Computed values

[transition-state theory on ωB97M-V//r2SCAN+rVV10] methylated amorphous SiO2 (a model of SiOCH), with 2.8 Si-CH3 and 1.4 OH per nm², tricarbonyl(trimethylenemethane)ruthenium adsorbed on a full inhibitor layer of butyltrihydroxysilane (bound by Si(nBu)(OH)3 → SiC4H11O3* + H*; 2.8 per nm²), less one molecule per cell,, 1.45 nm² cell, gas at 10 Pa (remark: not checked against measurements; one patch of a glass that a learned potential made; the slab may have a lower form; with estimated vibrations): log10 θeq of the intact molecule at 250 °C, neglecting reactions = -6.2
[r2SCAN] InGaZnO4 (amorphous, low density, 5.53 g/cm³), Zn atom (bonded to 4 O; 3.64 Å from the defect) at an O vacancy holding one H (charge +1; as H on metal; the missing O was bonded to 1 Ga and 2 Zn; nearest metals Ga at 1.7 Å, Zn at 1.8 Å, Zn at 2.4 Å, Zn at 3.3 Å and Zn at 3.4 Å) (remark: not checked against measurements; a learned potential made the glass; without the cell's charged background, about 0.2 eV higher per unit of positive charge; with the core hole its sign may differ): initial-state Zn 1s binding energy relative to the average for zinc in the defect-free film = 0.22 eV, Zn 1s binding energy shift in the initial-state approximation, relative to the same atom without the defect = -0.12 eV